Simulation summary

crystal, case, method, remark, mass-weighted displacement ΔQ between charge states +1 and 0 [amu^½ Å]
Ga on Si's site near the interface of Si3N4 on the polar faces of Al0.25Ga0.75N, "4.0 Å into the amorphous Si3N4 from interface 1, the metal face, (0001), of Al0.25Ga0.75N against Si3N4, at a site bonded to 4 N", HSE06 hybrid DFT, one site in one model; a metastable level; its rebonding leaves an atom further out short of a bond; involves a charge at which the stack's own anions bond to each other; this method missed its lab check; includes rebonding, 10.7